Simulation summary

| compound | space group | system | theory | result |
|---|---|---|---|---|
| strontium magnesium osmium oxide (Sr2MgOsO6) | I4/m, #87 | - | HSE06 | total magnetic moment per atom 0.00 μ_B/atom |
| lithium silver palladium iodide (LiAgPdI6) | P312, #149 | start: r²SCAN | G0W0@r2SCAN | lowest direct E_g^QP (G0W0 from r2SCAN) 0.95 eV |
| ZnBi2O2Cl4 | P-4m2, #115 | - | r2SCAN+rVV10 | bulk modulus B 39 GPa |
| Br2O | I41/amd, #141 | - | r2SCAN+D4 | mass per unit volume 4.06 g/cm^3; formation energy with respect to competing phases 293 meV atom⁻¹ |